DFT results

## Mo3VTe8 (space group P-6m2)
LDA results
remark: doubtful: the moment doesn't fit the electron count, so bands are partly filled on this k-mesh
maximum spin magnetic moment on a single atom: 1.180 μB

## BaCdOS, (11-20) thin film, thickness t ≈ 8 Å (ordered-cell indices), Pb substitution at the outermost Ba sites
PBEsol results
CBM depth below vacuum: 3.11 eV

## Ba2Pd4ZnAs3 (space group P-4m2), Cu on the Pd site (Cu_Pd) (site 2 of 3), 1 out of 16
r2SCAN results
energy of substitution: 0.45 eV

## Ag2In3Sn2 (space group C2/m)
PBEsol results
remark: doubtful
density of states N(E) averaged over approximately EF ± 0.2 eV: 0.353 states/eV per atom

## LaAg2Al2 (space group I4/mmm), (100) slab, 9.0 Å thick
HSE06 results
calculated bandgap: 0.00 eV

## CsMg2Zn2As3 (space group Pmmm), neutral interstitial He (He_i), relative to the pure elements, supercell of 32 atoms
r2SCAN+D3(BJ)-ATM results
E_f: 0.63 eV

## Cd5Sn3S8 (space group Pmm2)
PET-OMat-S (machine-learned potential) results
volume per atom: 22.4 Å^3/atom

## Zr2AgAl2 (space group P4/mbm), neutral Ag-on-Zr antisite defect (Ag_Zr), supercell size: 40 atoms
PBEsol results
density of states N(E) averaged over approximately EF ± 0.4 eV: 0.533 states/eV per atom

## Pd7AlGe2 (space group I4/mmm), (100) slab, 4.0 Å thick
LDA results
density of states N(E) averaged over approximately EF ± 0.2 eV: 0.500 states/eV per atom

## YHfSb (space group P4/nmm), (100) slab, 8.5 Å thick
HSE06 results
work function Φ: 3.72 eV

## TeSe2, Ga on the Te site (Ga_Te) in a sheet, 1 out of 16
SCAN+rVV10 results
remark: doubtful: it includes the strain energy of another functional's geometry
energy of substitution: -0.58 eV

## Mn2FeSi (space group I4/mmm)
PBEsol+DMFT results
largest long-lived d-shell local moment in the paramagnetic state: 2.391 μB
maximum equal-time d-shell moment: 2.823 μB

## ZrAuCu (space group P-6m2), Zn substituting for Cu, 1 in 12
r2SCAN results
density of states N(E) averaged over approximately EF ± 0.4 eV: 0.582 states/eV per atom

## Al2In4PAs5 (space group P1)
HSE06 results
mean bond length at the Al site for 4-fold coordination: 2.460 Å

## Ba3Pd2Cu2 (space group C2/m), (010) slab, 10.9 Å thick
HSE06 results
density of states N(E) averaged over approximately EF ± 0.2 eV: 0.432 states/eV per atom

## Ca3Zn2Si4 (space group C2/m), (010) slab, 4.1 Å thick
HSE06 results
remark: doubtful: it includes the strain energy of another functional's geometry
surface energy: 0.98 J/m²

## Hf2TiCu4Si4 (space group C2/m)
r2SCAN+SOC results
density of states N(E) averaged over approximately EF ± 0.4 eV: 0.412 states/eV per atom

## SrScP (space group P4/nmm), Cl substituting for P, 1 in 8
TM results
remark: doubtful: it includes the strain energy of another functional's geometry
energy of substitution: 0.55 eV

## CaMgSc4O8 (space group R3m), neutral O-site vacancy (V_O) (next to 1 Ca, 1 Mg and 2 Sc), supercell size: 28 atoms
HSE06 results
calculated largest Eg near the Fermi energy: 3.364 eV
calculated HOMO-LUMO gap: 1.830 eV

## Zr4S2Se5Te (space group P3m1), Sb on the Te site (Sb_Te), 1 out of 4
r2SCAN+D3(BJ) results
a-axis length: 3.764 Å
lattice parameter c: 24.77 Å
mean distance between the dopant and its 3 nearest neighbours: 2.967 Å
atomic volume change ΔΩ/Ω0: -0.408 %

## Sc6P3As2Sb (space group C2/m), neutral Sc-site vacancy (V_Sc) (next to 2 As, 3 P and 1 Sb), supercell size: 36 atoms
HSEsol results
density of states N(E) averaged over approximately EF ± 0.4 eV: 0.198 states/eV per atom

## Mn3Co (space group P4/mmm), (110) surface, 3.9 Å film
PBEsol results
remark: doubtful
work function Φ: 4.80 eV

## Ti3Ta3Ge4 (space group C2), neutral Ti vacancy (site 1 of 2), 30-atom cell
r2SCAN results
mean outward relaxation of the nearest neighbours around the defect: -0.144 Å
largest atomic shift in the host crystal: 0.247 Å

## AgInBi (space group F-43m), (110) surface, 9.6 Å film
HSE03 results
work function Φ: 4.09 eV